silver indium selenide (R-3m)
functional: r2SCAN+rVV10
elastic shear modulus: 21 GPa
Young's modulus E: 58 GPa

Ga$_{2}$Ni$_{5}$Zn$_{3}$ (C2/m)
functional: DFT (r2SCAN)
elastic shear modulus: 63 GPa
Young's modulus E: 169 GPa

Co$_{2}$Ni$_{5}$ (C2/c)
functional: DFT (r2SCAN)
elastic shear modulus: 90 GPa
Young's modulus E: 238 GPa

Bi$_{2}$Co$_{12}$Fe$_{10}$Na (P4/mmm)
functional: DFT (r2SCAN)
elastic shear modulus: 54 GPa
Young's modulus E: 136 GPa

CaNaSb (P-62m)
functional: r2SCAN+rVV10
elastic shear modulus: 26 GPa
Young's modulus E: 63 GPa

CsGa$_{6}$Sc$_{12}$Te$_{12}$ (P-62m)
functional: r2SCAN+rVV10
elastic shear modulus: 18 GPa
Young's modulus E: 46 GPa

tin disulfide (Pnma)
functional: r2SCAN+rVV10
elastic shear modulus: 24 GPa
Young's modulus E: 61 GPa

Dy$_{3}$Ga$_{3}$O$_{12}$Sc$_{2}$ (P1)
functional: DFT (r2SCAN)
elastic shear modulus: 90 GPa
Young's modulus E: 235 GPa

CGe$_{3}$Nb$_{5}$ (P6$_{3}$/mcm)
functional: r2SCAN+rVV10
elastic shear modulus: 116 GPa
Young's modulus E: 291 GPa

BrC$_{10}$Ga$_{5}$Hf$_{14}$Sc$_{2}$ (P-6m2)
functional: DFT (r2SCAN)
elastic shear modulus: 114 GPa
Young's modulus E: 275 GPa

spinel magnesium orthogermanate
functional: DFT (r2SCAN)
elastic shear modulus: 109 GPa
Young's modulus E: 271 GPa
measured: shear modulus 110 GPa (spinel, single crystal, 298 K)

Cs2CuGaAs2 (P42/m)
functional: r2SCAN+rVV10
elastic shear modulus: 8 GPa
Young's modulus E: 21 GPa